Computed values

With PBE, we obtain for B substituting for C (site 1 of 4) in 8H-SiC (P63mc) (3.12% B) a unit-cell parameter a of 3.100 Å, a c-axis length of 20.33 Å, an average bond length at the dopant site (4 nearest neighbors) of 1.958 Å and a relative change in volume per atom of 0.700 %.
With LDA (VWN), we obtain for the (11-20) face of ordered Ba0.5Sr0.5F2 (R-3m) (8.6 Å film) (remark: doubtful: it includes the strain energy of another functional's geometry) an E_surf of 0.55 J/m².
With r2SCAN, we obtain for ordered LiMg0.5Hg0.5 (P4/mmm) a mean atomic volume of 18.6 Å³/atom.
Calculations on the (0 1 0) face of hafnium orthosilicate (HfSiO4) (Cmmm) (6.5 Å film) with PBEsol yield an electron affinity (EA) of 5.22 eV.